near-interface Si-O bond in amorphous SiO$_2$/β-Ga$_2$O$_3$($\bar{2}$01), 1.7 Å into the amorphous SiO2 from interface 1, total charge 0, reaction: Si-O + H2 → Si-H + H-O | HISS (remark: one path at one site in one model; the bonds that change differ from those named; an end point may not be fully relaxed; not checked against measurements) | energy of the final state with respect to the neutral site plus free H$_2$: 0.17 eV
ordinary Hf–O bond near the interface between the HfO$_2$ film and the GaAs(110) surface, 1.8 Å into the amorphous HfO2 from interface 1, the upper (110) face of GaAs against HfO2, total charge 0, reaction: Hf-O + H2 → Hf-H + H-O | DFT-r2SCAN (remark: one path at one site in one model; the products have a lower arrangement; not checked against measurements) | energy of the final state with respect to the neutral site plus free H$_2$: 1.26 eV